We ran DFT-r2SCAN on CaCu2Al2 [I4/mmm] and found that its NN Cu–Al separation is 2.44 Å and its NN Ca–Al separation is 3.21 Å.
When mobile holes (h⁺) in Zn4CdO5 [I-4m2] is calculated with r²SCAN + spin-orbit coupling (remark: The undoped crystal's own electrons and holes change the coefficient by 10 μV/K or more up to 10¹⁸ per cm³ at 600 K and up to 10¹⁹ at 900 K, and the second set's often at heavier doping and lower temperature too. Those values, of which some even have their sign reversed, hang on the gap, and on giving electrons and holes the same relaxation time. r2SCAN usually makes a gap too narrow. HSE06 gives these bands a gap of 1.88 eV), the Seebeck coefficient at 600 K and a carrier concentration of 1e+18 cm⁻³ is 708 uV/K, the Seebeck coefficient at 600 K and a carrier concentration of 1e+19 cm⁻³ is 566 uV/K, the Seebeck coefficient at 600 K and a carrier concentration of 1e+20 cm⁻³ is 370 uV/K and the Seebeck coefficient at 600 K and a carrier concentration of 1e+21 cm⁻³ is 181 uV/K.
When PbAgHo [P63mc] is calculated with DFT-r2SCAN, the maximum phonon energy is 19 meV.
We ran r²SCAN + spin-orbit coupling on electrons in Mg2TeSe [P3m1] and found that its Seebeck coefficient at 300 K and a carrier concentration of 1e+18 cm⁻³ is -305 uV/K, its Seebeck coefficient at 300 K and a carrier concentration of 1e+19 cm⁻³ is -130 uV/K and its Seebeck coefficient at 300 K and a carrier concentration of 1e+20 cm⁻³ is -34 uV/K.
We ran DFT-r2SCAN on SiS2 [Pna21] (at 300 K) and found that its cubic-to-harmonic force ratio in percent at classical thermal displacements is 15, its percent 4-phonon contribution to τ⁻¹ of heat-carrying phonons is 14 and its percentage of κ_lat carried by phonon coherences is 2.
We ran r²SCAN + spin-orbit coupling on holes in Ga2S3 [Cm] and found that its Seebeck coefficient at 900 K and a carrier concentration of 1e+18 cm⁻³ is 734 uV/K, its Seebeck coefficient at 900 K and a carrier concentration of 1e+19 cm⁻³ is 535 uV/K, its Seebeck coefficient at 900 K and a carrier concentration of 1e+20 cm⁻³ is 337 uV/K and its Seebeck coefficient at 900 K and a carrier concentration of 1e+21 cm⁻³ is 143 uV/K.
When electrons in SrHfSi3O9 [P-6c2] is calculated with r²SCAN + spin-orbit coupling, the Seebeck coefficient at 600 K and a carrier concentration of 1e+18 cm⁻³ is -498 uV/K, the Seebeck coefficient at 600 K and a carrier concentration of 1e+19 cm⁻³ is -302 uV/K and the Seebeck coefficient at 600 K and a carrier concentration of 1e+20 cm⁻³ is -128 uV/K.
When LaPd5 [P6/mmm] is calculated with DFT-r2SCAN, the ωp (E ∥ a) is 3.7 eV and the ωp (E ∥ c) is 4.6 eV.